Simulation summary

Compound; Symmetry; System; Functional; Remark; Ionization energy [eV]
Bi3SbTe6; Pm, No. 6; isolated sheet, 2-layer slab; HSE06@PBE; doubtful; 4.99
PtSnTiSe6; Cm, No. 8; isolated sheet, 2-layer slab; r²SCAN; -; 5.64
ordered Hg0.5Zn0.5Se0.5Te0.5(11-20) surface; P3m1, No. 156; 4.3 Å thick film; HSE06+D3(BJ); -; 6.19
CuAgCl2(11-20) surface; P3m1, No. 156; 3.9 Å thick film; GGA-PBEsol; -; 5.22
SnRbCsBr6(110) surface; F-43m, No. 216; 15.7 Å thick film; PBE+D3(BJ); -; 6.36
BiSbSe3; R3m, No. 160; isolated sheet, layer number N = 1; r2SCAN+rVV10; doubtful; 5.83
ZrO2; Pca21; (100) surface, 5.3 Å film; PBE0@PBE; -; 8.89
α-PbF2(001) surface; Pnma, No. 62; 11.7 Å thick film; RPBE; -; 6.37
ordered Ge0.5Si0.5O2(010) surface; Cmmm, No. 65; 15.3 Å thick film; PBE+D3; -; 7.64
BiSb3Se2Te4; -; isolated sheet; LDA; -; 5.27
ZnNaP(100) surface; P4/nmm, No. 129; 6.0 Å thick film; GGA-PBEsol; -; 3.86
HgSnSe2; Cm, No. 8; isolated sheet, 3-layer slab; PBE+D3(BJ); -; 5.41